formula, space group, system, theory, remark, result
Nb₄C₅, I4/m, -, MACE-MPA-0 (machine-learned potential), -, volume 12.5 Å³/atom
Ba₄NiAgO₈, Cmmm, +1% strain applied along the [100] axis, r2SCAN, -, lattice constant a 5.810 Å; lattice constant b 12.99 Å; lattice constant c 5.731 Å; density 6.480 g/cm³; mean distance to the nearest neighbour 2.163 Å; shortest distance from Ba to its first shell of neighbours 2.628 Å
tetragonal SrTiO3, I4/mcm, -, PBEsol, doubtful, lowest optical phonon at the zone centre (negative if imaginary) -48.98 cm⁻¹
AuAlSiSe₄, I-4, -, HISS, -, theoretical smallest direct gap 3.085 eV; hole mass (harmonic mean over directions) 0.915 m_e; shear modulus (Hill average) 25.36 GPa; Young's modulus (Hill average) 63.75 GPa; elastic constant C11 64.49 GPa; elastic constant C12 28.23 GPa